DFT results

Formula	Space group	System	Method	Remark	Result
W vacancy on the Si/W-terminated (103) surface of C11b WSi$_{2}$	-	ideal cut	r2SCAN meta-GGA	not checked against measurements; uses lower magnetic states in which it wasn't relaxed; this ideal face wouldn't be stable in equilibrium; may not be converged with the cell's size	E$_{form}$^eff (T = 300 °C, vs. bulk crystal at exact stoichiometry) -0.82 eV
Al6Re	Cmcm	interstitial Re	DFT (PBEsol)	not checked against measurements	effective defect formation energy in the stoichiometric compound at 300 °C 2.63 eV